According to DFT-HSE06, a Be(Zn) center (site 2 of 3) in 6H-ZnS (1 in 18) has a calculated largest energy gap near the Fermi level of 3.534 eV and a calculated E_gap (HOMO-LUMO) of 3.534 eV. As measured, undoped ZnS (6H, P63mc) has a band gap of 3.84 eV. According to SCAN+rVV10, a N(B) center in tetragonal Nb₃B₂ (P4/mbm) (1 in 12) (remark: doubtful: it includes the strain energy of another functional's geometry) has a ΔE_sub of 0.77 eV. At the DFT-r2SCAN level, trigonal Ta₂FeBa₃O₉ (P3̄m1) shows an atomic volume of 13.7 Å³ per atom. At the DFT-r2SCAN level, the (101̄0) facet of rhombohedral Al₄NiLaGe₂ (R3̄m) (4.7 Å film) shows an electronic DOS in a window of about ±0.2 eV centered on the Fermi energy of 0.475 states/eV per atom. At the r²SCAN+D4 level, Zn substituting for Ga (site 1 of 4) in Ga4Al4NP7 (P1) (1 in 8) shows a ΔE_sub of 1.12 eV. According to DFT-PBEsol, a film, in (110) orientation, of AgAuCaSr (about 8 Å thick, with Zn for the outermost Ag) has an electronic DOS in a window of about ±0.2 eV centered on the Fermi energy of 0.849 states/eV per atom. At the MS0 level, a neutral V(In) center (site 5 of 6) in monoclinic AlIn₆P₄As₃ (Cm) (42-atom cell, from the pure elements) (remark: doubtful: it includes the strain energy of another functional's geometry) shows a ΔEf of 3.46 eV. According to HSE12s, W substituting for Hf in Mg2HfIn (P4/mmm) (1 in 8) has an electronic DOS in a window of about ±0.4 eV centered on the Fermi energy of 0.346 states/eV per atom. At the DFT-r2SCAN level, La3Cu2Sn2 (Immm) shows an atomic volume of 27.6 Å³ per atom. According to DFT-PBEsol, the (110) facet of cubic AlYLaMg (F4̄3m) (10.6 Å film) has an electronic DOS in a window of about ±0.2 eV centered on the Fermi energy of 0.869 states/eV per atom. According to DFT-r2SCAN, the (101̄0) facet of hexagonal InAu₂La (P6₃/mmc) (12.5 Å film) has an electronic DOS in a window of about ±0.2 eV centered on the Fermi energy of 0.607 states/eV per atom. At the DFT-HSE06 level, the (100) facet of monoclinic Ti₆CN₂O₃ (C2/m) (6.4 Å film) shows a calculated bandgap of 0.00 eV.